## Cu2RhSc in P4/mmm
DFT (PBEsol) results
near-Fermi-level density of states (DOS, window half-width ≈ 0.4 eV): 0.215 states/eV per atom

## MnAl12 in Im-3, Co substituting for Al, 8.33% Co
hybrid DFT (HSE06) results
near-Fermi-level density of states (DOS, window half-width ≈ 0.4 eV): 0.320 states/eV per atom

## SrSiS3 in Pm-3m
r2SCAN+D3(BJ) results
near-Fermi-level density of states (DOS, window half-width ≈ 0.4 eV): 0.366 states/eV per atom

## Co7Ge6Ti4 in Im-3m, Zr-on-Ti substitution (Zr_Ti), 1 out of 8
DFT (r2SCAN) results
near-Fermi-level density of states (DOS, window half-width ≈ 0.4 eV): 0.708 states/eV per atom

## Mg3Ir2CuIn3 in P-62m, Cd substituting for Mg, 1 in 9
TM results
near-Fermi-level density of states (DOS, window half-width ≈ 0.4 eV): 0.406 states/eV per atom

## Pt3S2Se8Sn2 in P3m1
DFT (LDA) results
near-Fermi-level density of states (DOS, window half-width ≈ 0.4 eV): 0.165 states/eV per atom

## Bi2PdPt in P-3m1
WC results
near-Fermi-level density of states (DOS, window half-width ≈ 0.4 eV): 0.479 states/eV per atom

## Sb8Te3 in R-3m, Nb substituting for Sb (site 2 of 4), 12.5% Nb
mBEEF results
near-Fermi-level density of states (DOS, window half-width ≈ 0.4 eV): 0.501 states/eV per atom